First-principles data

An O atom (neighbours Ga at 1.87 Å (which has 3 O), Ga at 1.89 Å (5 O), In at 2.03 Å (5 O); 2.7 Å from the defect) at an O vacancy holding two H (charge 0; as two H on metals; the missing O was bonded to 3 Ga; nearest metals Ga at 1.9 Å, Ga at 1.9 Å, Ga at 2.1 Å, Ga at 3.1 Å and Ga at 3.6 Å) in amorphous In-Ga oxide (In:Ga = 1:5) was studied in r2SCAN meta-GGA (remark: such values missed their lab check; a learned potential made the glass), where its quadrupole coupling C_Q of ¹⁷O equals 4.77 MHz and its field-gradient asymmetry η equals 0.83.